Calculated properties

| formula | symmetry | method | remark | result |
|---|---|---|---|---|
| KLaSi2O6 | Fm-3m, no. 225 | PBEsol+U | - | average electron effective mass 0.33 m_0 |
| In3PSb2 | Pmm2 | PBEsol | without LO-TO splitting | highest Γ-point phonon frequency 301 cm-1 |